Calculated properties

Task: estimate the rev-vdW-DF2 result for AgBSe2 (space group C2/m) (remark: doubtful: it includes the strain energy of another functional's geometry).
Answer: E_f -0.06 eV atom⁻¹